BLYP+D3 predicts that Cs3I9Pb2Sn (space group P-3m1) has a hole mass (harmonic mean over directions) of 0.107 m_e. rev-vdW-DF2 predicts that BiGeSbTe4 (space group R3m) has a hole mass (harmonic mean over directions) of 0.063 m_e. DFT-PBEsol predicts that TiSiO4 (titanium orthosilicate) (space group Cmmm) has a hole mass (harmonic mean over directions) of 1.788 m_e, a shear modulus (Hill average) of 147.7 GPa, a Young's modulus (Hill average) of 372.0 GPa, a Poisson's ratio (Hill average) of 0.259 and a longitudinal speed of sound in a polycrystal of 10.38 km/s. PBE+D3(BJ) predicts that Al4SSe2Te (space group P3m1) has a hole mass (harmonic mean over directions) of 0.310 m_e, a shear modulus (Hill average) of 18.73 GPa, a Young's modulus (Hill average) of 46.75 GPa, a highest zone-centre vibration of the computed cell of 461.6 cm⁻¹ and an energy of mixing from Al2TeSe and Al2SSe in the P-6m2 structure of 20.75 meV/atom. PBE+D3(BJ) predicts that In2Ga3P5 (space group Imm2) has a hole mass (harmonic mean over directions) of 0.181 m_e. GLLB-SC gives an ultrathin sheet of WS2 (tungsten disulfide) (space group P63/mmc) (1L nanosheet) a hole mass (harmonic mean over directions) of 0.412 m_e. DFT (r2SCAN) predicts that a sheet of tetradymite-type Bi2Te2Se (space group R-3m) (1 layer) has a hole mass (harmonic mean over directions) of 0.341 m_e. BLYP gives Na2Mg2SbP (space group Cm) a hole mass (harmonic mean over directions) of 0.385 m_e. DFT (LDA) predicts that GaInS2 (space group P-3m1) has a hole mass (harmonic mean over directions) of 0.300 m_e. DFT-PBEsol gives Br6MgPb2 (space group P-31m) a hole mass (harmonic mean over directions) of 0.561 m_e, a shear modulus (Hill average) of 11.24 GPa, a Young's modulus (Hill average) of 30.22 GPa, an elastic constant C11 of 44.33 GPa, an elastic constant C12 of 24.84 GPa and an elastic constant C13 of 27.69 GPa. DFT (LDA) predicts that CsPbBrCl2 (space group Pmn21) has a hole mass (harmonic mean over directions) of 1.356 m_e and an energy of mixing from CsPbBr3 and CsPbCl3 in the Pnma structure of 3.779 meV/atom. DFT-PBE gives AlGaInP3 (space group P3m1) a hole mass (harmonic mean over directions) of 0.235 m_e, a shear modulus (Hill average) of 41.52 GPa, a Young's modulus (Hill average) of 104.4 GPa, an elastic constant C11 of 132.3 GPa and an elastic constant C12 of 43.01 GPa.